According to WC, ZnAlAsS [R3m] (-3.6% biaxial strain in (0001), no Poisson relaxation) has a strain energy of 32.22 meV per atom and a direction-averaged in-plane stress σ_ip (positive for tension) of -7.234 GPa.
According to GFN1-xTB (tight binding), rock-salt AgCl [Fm-3m] (-1.6% uniaxial strain along [111]) has a strain energy of 0.134 meV per atom and a uniaxial tensile stress (negative in compression) of -0.123 GPa.
According to GGA-PBEsol, perovskite lanthanum scandium oxide ((001) in-plane biaxial strain of +1.6%) has a strain energy of 5.336 meV per atom and a direction-averaged in-plane stress σ_ip (positive for tension) of 4.008 GPa.
According to r²SCAN, Li4Se3S [P3m1] (+3.6% [0001]/[11-20] shear strain) has a strain energy of 0.509 meV per atom and a stress in shear of 0.268 GPa.